Simulation summary

Calculations on BaLa2S4 (I-42d) with r2SCAN+rVV10 yield an average on-site force constant of Ba of 106 N/m, an average on-site force constant of La of 107 N/m and an average on-site force constant of S of 87 N/m.